Crystal, Space group, System, Functional, Remark, Substitution energy [eV]
La₂ScTaO₇, "Imma, orthorhombic", "Sn_Sc, 1 out of 4", DFT (PBEsol), -, 6.43
Ta₃V₂C₅, "C2/m, monoclinic", "P_C (next to 3 Ta and 3 V), 1 out of 15", PET-OMat-S (machine-learned potential), -, 0.83
LuPdAl, P31m, "Ag substituting for Pd (6-fold site), 1 in 9", DFT (PBEsol), -, 1.49
Co, Fm-3m, "W substituting for Co, 1 in 27", r2SCAN+rVV10, -, 1.43
stannite Cu₂ZnGeTe₄, -, "Zr_Zn, 1 out of 4", MACE-MPA-0 (machine-learned potential), -, 0.08
Mg₂ZnWO₆, "R3, rhombohedral", "Au_Mg (site 2 of 2), 1 out of 8", HSE06 hybrid DFT, doubtful: it includes the strain energy of another functional's geometry, 8.35
Sr₂PdCuAs₂, "P6̄m2, hexagonal", "Ca_Sr, 1 out of 8", r2SCAN+rVV10, -, 0.15
WFe₂Al, "P4/mmm, tetragonal", "Sn_Al, 1 out of 8", r2SCAN meta-GGA, "doubtful: the cells may be in different spin or electronic states, so their differences needn't come from the stated change", -1.35
Ta2WMoS8, Imm2, "P substituting for S (site 3 of 4), 1 in 16", DFT-LDA, doubtful: it includes the strain energy of another functional's geometry, 2.51
HfGe₃O₈, "C2/m, monoclinic", "Si_Ge (site 2 of 2), 1 out of 9", PET-OMat-S (machine-learned potential), -, -2.70
Sc2TiSnN, P4/mmm, "V substituting for Sc, 1 in 12", HSE06 hybrid DFT, -, -1.28
CuO, "P4₂/mmc, tetragonal", "Br_O, 1 out of 16", HSE06 hybrid DFT, -, 1.66
In₅AlSb₆, "P4̄m2, tetragonal", "As_Sb (site 2 of 3), 1 out of 24", r2SCAN meta-GGA, -, -0.24
LiNbO₂, "P6₃/mmc, hexagonal", "Pt_Li, 1 out of 8", DFT (PBEsol), -, 5.94
Sn₃Ge₂, "Cm, monoclinic", "As_Ge (next to 3 Ge and 1 Sn), 1 out of 12", MACE-MPA-0 (machine-learned potential), -, 0.11
β-Mn₃Al₉Si, -, "Ga_Al (13-fold site), 1 out of 18", r2SCAN meta-GGA, -, 0.33
WV₂O₆, "P4₂/mnm, tetragonal", "Cd_W, 1 out of 4", DFT (PBEsol), -, 2.32
Sc₂Pd₄ZnIn, "R3̄m, rhombohedral", "Ta_Sc, 1 out of 8", DFT (PBEsol), -, 1.83
TiHf₂C₂N, "P3m1, trigonal", "P_C (next to 3 Hf and 3 Ti), 1 out of 8", r2SCAN-L, doubtful: it includes the strain energy of another functional's geometry, 1.10
Hf₃Zr₄TiN₈, "R3̄m, rhombohedral", "C_N (next to 3 Hf and 3 Zr), 1 out of 16", DFT (PBEsol), -, 1.71
Sr₂NiPoO₆, "C2/m, monoclinic", "S_O (5-fold site), 1 out of 18", r2SCAN+rVV10, -, 2.83
SrLa3Al8, P3m1, "Zn substituting for Al (site 1 of 4), 1 in 24", SCAN+rVV10, doubtful: it includes the strain energy of another functional's geometry, 0.24
Ba₂Ti₆O₁₃, "C2/m, monoclinic", "La_Ti (site 3 of 3), 1 out of 12", PET-OMAD-S (machine-learned potential), -, 2.41
γ′-Ni₃Al, -, "As_Al, 1 out of 8", SevenNet-l3i5 (machine-learned potential), -, 1.01
VPt3Se5Te3, P3m1, "Bi substituting for Pt (site 3 of 3), 1 in 9", rVV10, -, 1.39
HfCrCo, "Amm2, orthorhombic", "Mn_Co (next to 2 Co, 4 Cr and 6 Hf), 1 out of 12", r2SCAN-L, doubtful: it includes the strain energy of another functional's geometry, 0.14
In₃Ga₃As₂Sb₄, "P3m1, trigonal", "Al_In (site 1 of 3), 1 out of 9", DFT (PBEsol), -, -0.28
ferroelectric LiNbO3, R3c, "Pd substituting for Nb, 1 in 8", MACE-MPA-0 (machine-learned potential), -, 9.82
1T-TiS₂, "P3̄m1, trigonal", "Re_Ti, 1 out of 9", r2SCAN+D3(BJ), -, 3.88
TiCr₂, "Fd3̄m, cubic", "Ca_Ti, 1 out of 8", r2SCAN+rVV10, doubtful: it includes the strain energy of another functional's geometry, 4.28
GeS₂, "P4₂/nmc, tetragonal", "Sn_Ge, 1 out of 8", MACE-MPA-0+D3(BJ) (machine-learned potential), -, -0.13
RuIr3, P63/mmc, "Co substituting for Ru, 1 in 6", MS0, doubtful: it includes the strain energy of another functional's geometry, 0.09